formula; symmetry; system; method; remark; result
amorphous HfO2 on amorphous Al2O3; -; "O atom (bonded to 2 Al at 1.73 to 2.11 Å and 1 Hf at 2.00 Å; 3.4 Å from the defect's centre; 0.5 Å into the amorphous Al2O3 from the interface) at interstitial H (charge +1; 1.9 Å into the amorphous Al2O3 from the interface) in a stack"; PBEsol ΔSCF on HSE06 geometries; "atoms' shifts narrowly missed their lab check; one small model of the interface; the band offset between the layers probably has the wrong sign"; "O 1s core-electron binding energy shift (ΔCEBE), zeroed at the interior average of the amorphous HfO2 film without the defect 0.99 eV; initial-state part of ΔEB(O 1s) w.r.t. the mean EB of interior sites in amorphous HfO2 with the defect absent 0.45 eV; core-hole relaxation contribution to the O 1s chemical shift vs. the defect-free a-HfO2 interior average 0.54 eV"
α-Al2O3; R-3c; F on O's site next to Ga on Al's site, charge +1; r²SCAN; such values missed their lab check, which had only other elements; "Al 2p XPS binding energy shift from the pristine host (initial-state approximation, one atom 2.2 Å away from the defect center) 0.74 eV; Al 2p XPS binding energy shift from the pristine host (initial-state approximation, one atom 2.3 Å away from the defect center) 0.67 eV; Al 2p XPS binding energy shift from the pristine host (initial-state approximation, one atom 2.8 Å away from the defect center) 0.70 eV"
electron-induced ion-pair dissociation of gaseous TeO2(OH)2 into OH⁻ and rearranged TeO2(OH)⁺; -; -; ωB97M-V//ωB97X-D3(BJ); not checked against measurements; 0 K thermochemical threshold energy 10.26 eV
amorphous-phase InGaZnO4; -; "Ga atom (bonded to 4 O; 3.61 Å from the defect) at an O vacancy (charge 0; the missing O was bonded to 2 In, 1 Ga and 1 Zn; nearest metals In at 1.9 Å, Zn at 2.0 Å, Ga at 2.0 Å, In at 2.1 Å and Zn at 3.3 Å)"; r²SCAN; "such values missed their lab check; a learned potential made the glass"; "NQCC C_Q for Ga-71 14.4 MHz; electric field gradient asymmetry parameter 0.82"
CoSi2; Fm-3m; fluorite-type structure, in compression along [110], other stresses relaxed; r²SCAN; -; "change in volume when compressed to 0.8% strain -0.3 %; change in volume when compressed to 2% strain -0.6 %; change in volume when compressed to 4% strain -1.0 %"
perovskite SrTiO3 supercell of 4 formula units with 1 Ti replaced by Mg and another 2 by Ta; -; lowest-energy configuration found, relaxed to zero stress, space group P-1; r2SCAN+rVV10; "not checked against measurements; its symmetry isn't settled"; "average Mg bond length 2.039 Å; shortest nearest-neighbour bond length at Mg sites 2.030 Å; effective coordination number of Mg 6; maximum magnesium offset with respect to its site in the ideal structure 0.00 Å; maximum oxygen offset with respect to its site in the ideal structure 0.29 Å"
reaction Ru(C2H5)Cp(CO)2* → RuCp(CO)2* + C2H5* on Ru(0001); -; -; optB88-vdW//rev-vdW-DF2; the same calculation in rev-vdW-DF2 missed its lab check; "activation energy (Ea) relative to the adsorbed reactant state 0.49 eV; saddle-point energy with respect to the gaseous reactant -2.15 eV"
reaction MoCl4* + SiCl3* → MoCl3* + SiCl4* on Si-terminated hexagonal MoSi2(10-11); -; -; harmonic transition-state theory on r2SCAN+rVV10//rev-vdW-DF2; "the same calculation in rev-vdW-DF2 missed its lab check on barriers; the surface itself rearranges; only an estimate, as no saddle converged; further bonds break past the saddle"; "log10 of the forward rate constant in site⁻¹ s⁻¹ at 200 °C and unit coverages 7.6; log10 of the forward rate constant in site⁻¹ s⁻¹ at 300 °C and unit coverages 8.4; log10 of the forward rate constant in site⁻¹ s⁻¹ at 400 °C and unit coverages 9.0; log₁₀(k_−1/s⁻¹), reverse step, per site with θ = 1 for each reacting adsorbate, T = 300 °C 6.5"
nitrogen substituting for oxygen in amorphous indium gallium zinc oxide (In:Ga:Zn = 2:2:1); -; O site originally coordinated by Ga (1.84 Å), Zn (2.02 Å) and In (2.09 Å); HISS; "a learned potential made the glass; not checked against measurements, and a related check on crystals missed; one site in one model"; "transition level (+1/-1) below Ec 1.05 eV; transition level (+1/-1) above Ev 2.35 eV"
[Bi(H2O)8]³⁺(aq) + C3H4N2(aq) ⇌ [Bi(C3H4N2)(H2O)7]³⁺(aq) + H2O; -; ligand, in any protonation state: pyrazole; r2SCAN-D4/SMD//B3LYP-D4 with no outer waters; "the same calculation in ωB97M-V/SMD missed its lab check; the method's mean absolute error on like measurements is 8.8 log units"; decadic logarithm of the complexation constant at 25 °C 0.7
reaction Mo(CH2CHCH2)Cp(CO)2* → Mo(CH2CHCH2)(CO)2* + (Cp)* on Mo(110) precovered with 1.7 CH2CHCH2 per nm²; -; in-plane cell area 1.75 nm²; rev-vdW-DF2; "this method missed its lab check on clean surfaces' barriers; an adsorbed state may be short-lived; a lower path may have been missed; only an estimate, as no saddle converged; DFT didn't follow the whole path"; activation energy (Ea) relative to the adsorbed reactant state 2.95 eV
anatase TiO2; I41/amd; C on Ti's site; r2SCAN with HSE06 band edges; -; "ZPL (e⁻ capture at q = +1) 2.78 eV; Franck-Condon shift dFC for capture of an electron by a center of charge +1 1.11 eV; mean phonon energy ħω for electron capture at q = +1 64 meV; lower-bound Huang-Rhys factor for capture of an electron by the defect with charge +1 17.4; classical nonradiative multiphonon (NMP) barrier for electron capture in charge state +1 0.63 eV; free-to-bound emission linewidth at 300 K (electron capture in charge state +1) 0.68 eV"